* GaNaTe2 (I4/mcm): r2SCAN+rVV10 formation energy from the elements -0.71 eV per atom
* Cr2F6OV2 (Fd-3m): r2SCAN+U formation energy from the elements -2.56 eV per atom
* SrMgAu4Sn2 (R-3m): r²SCAN formation energy from the elements -0.48 eV per atom
* Al3PdY3 (C2/m): r²SCAN formation energy from the elements -0.63 eV per atom
* In2IrPt2Sc5 (P4/mbm): r²SCAN formation energy from the elements -0.92 eV per atom
* Ca3MgSe4 (P4/mmm): r2SCAN+rVV10 formation energy from the elements -2.09 eV per atom
* Mn3Ni2Y (Cmmm): r²SCAN formation energy from the elements -0.23 eV per atom
* MnMo3Ta4 (P4/mmm): r²SCAN formation energy from the elements -0.15 eV per atom
* FeGeOS (P212121): r²SCAN formation energy from the elements -0.79 eV per atom
* Ba2CuPt3Sn4 (P-4m2): r²SCAN formation energy from the elements -0.74 eV per atom
* AsPd5Pt (P4/mmm): r²SCAN formation energy from the elements -0.22 eV per atom
* F8SiZn2 (C2/m): r²SCAN formation energy from the elements -2.91 eV per atom
* Au2ScSr (Fm-3m): r²SCAN formation energy from the elements -0.61 eV per atom
* C18H14Cl2OTi (P-1): r2SCAN+rVV10 formation energy from the elements -0.23 eV per atom
* O6RuSr2Tl (C2/m): r²SCAN formation energy from the elements -1.92 eV per atom
* Au2Ge2SrY (P-3m1): r²SCAN formation energy from the elements -0.83 eV per atom